DFT results

K2OsO4 (space group I4/mmm), (001)-oriented surface; RPBE (remark: on (001), next to O); RPBE dissociative adsorption energy of H2 (adjacent fragments) -0.68 eV
Ti4Os5Ge (space group C2/m), (31-2)-oriented surface; r²SCAN; workfunction 4.72 eV
Ca7Ge9O24 (space group P1); r²SCAN; ρ 4.49 g/cm³; decomposition energy (negative if stable) 37 meV atom⁻¹; cohesive energy 5.33 eV atom⁻¹
kagome-staircase Ni3V2O8; HSE (remark: the magnetic order is undecided); magnetic moment per atom 0.15 μ_B/atom
alluaudite-like Na3In2(PO4)3; r²SCAN; calculated energy band gap 4.23 eV
MnVO3 (space group P-1); r2SCAN+U; formation energy from the elements -2.33 eV atom⁻¹
LaOI (space group P4/nmm); r2SCAN+U, at the ground state's structure; predicted Ce³⁺ 5d level position below the host CBM 0.60 eV
Pd5Ge3 (space group C2/c), (131)-oriented surface; r²SCAN; surface energy σ 1.06 J m-2